DFT results

With PBE, we obtain for PbGa<sub>2</sub>O<sub>4</sub> (space group Cc) (-1.5% biaxial strain in the (001) plane) (remark: doubtful) an orientationally averaged effective hole mass (harmonic average) of 2.463 m₀.

With revPBE, we obtain for Pb<sub>3</sub>Zr<sub>2</sub>O<sub>7</sub> (space group I4/mmm) (at 3 GPa) an orientationally averaged effective hole mass (harmonic average) of 0.572 m₀.

Calculations on ScNbO<sub>4</sub> (space group P-4m2) with revPBE yield an orientationally averaged effective hole mass (harmonic average) of 1.256 m₀.

Calculations on Li6Se2ClI (space group P4/mmm) with PBE+D3(BJ) yield an orientationally averaged effective hole mass (harmonic average) of 0.866 m₀.